{"formula": "BaPtIn5", "sg": "P4/mmm", "xc": "r2SCAN meta-GGA", "real dielectric function ε1(633 nm)": -15, "imaginary part of the dielectric function at 633 nm": 19}
{"formula": "tetragonal AgPdTi", "sg": "P4/nmm", "xc": "r2SCAN meta-GGA", "real dielectric function ε1(633 nm)": -6.2, "imaginary part of the dielectric function at 633 nm": 26}
{"formula": "orthorhombic As2NbPd", "sg": "Pnma", "xc": "r2SCAN meta-GGA", "real dielectric function ε1(633 nm)": 4.1, "imaginary part of the dielectric function at 633 nm": 19}
{"formula": "tetragonal Ga3La2Pt4Zr", "sg": "P-4m2", "xc": "r2SCAN meta-GGA", "real dielectric function ε1(633 nm)": 0.06, "imaginary part of the dielectric function at 633 nm": 14}
{"formula": "W2AlSi3", "sg": "P4mm", "xc": "r2SCAN meta-GGA", "real dielectric function ε1(633 nm)": 15, "imaginary part of the dielectric function at 633 nm": 8.9}
{"formula": "Sc4CuAu3", "sg": "R-3m", "xc": "r2SCAN meta-GGA", "real dielectric function ε1(633 nm)": -3.3, "imaginary part of the dielectric function at 633 nm": 6.0}
{"formula": "Mg4Pd5Bi", "sg": "P4/mmm", "xc": "r2SCAN meta-GGA", "real dielectric function ε1(633 nm)": -11, "imaginary part of the dielectric function at 633 nm": 13}
{"formula": "SrSn2", "sg": "Fd-3m", "xc": "r2SCAN meta-GGA", "real dielectric function ε1(633 nm)": -13, "imaginary part of the dielectric function at 633 nm": 7.0}
{"formula": "hexagonal Cu6GaSn", "sg": "P-6m2", "xc": "r2SCAN meta-GGA", "real dielectric function ε1(633 nm)": -3.0, "imaginary part of the dielectric function at 633 nm": 5.9}
{"formula": "orthorhombic AsIrY2", "sg": "Amm2", "xc": "r2SCAN meta-GGA", "real dielectric function ε1(633 nm)": 14, "imaginary part of the dielectric function at 633 nm": 13}
{"formula": "tetragonal B2Rh5ZnZr2", "sg": "P4/mbm", "xc": "r2SCAN meta-GGA", "real dielectric function ε1(633 nm)": 0.86, "imaginary part of the dielectric function at 633 nm": 24}
{"formula": "tetragonal Al4Ca2NiSi2", "sg": "I4/mmm", "xc": "r2SCAN meta-GGA", "real dielectric function ε1(633 nm)": 17, "imaginary part of the dielectric function at 633 nm": 20}